First-principles data

Calculations on Sb substituting for As in Sc4AsSe3 (I4/mmm) (1 in 4) with PBEsol yield an electronic density of states near the Fermi level (within about 0.4 eV) of 0.514 states/eV per atom.
With LDA, we obtain for trilayer nickelate La4Ni3O8 an electronic density of states near the Fermi level (within about 0.4 eV) of 0.441 states/eV per atom.
Calculations on L12 NbRu3 with BLYP yield an electronic density of states near the Fermi level (within about 0.4 eV) of 1.125 states/eV per atom.
With PBEsol, we obtain for Mg5AuZn2 (Fmmm) an electronic density of states near the Fermi level (within about 0.4 eV) of 0.318 states/eV per atom.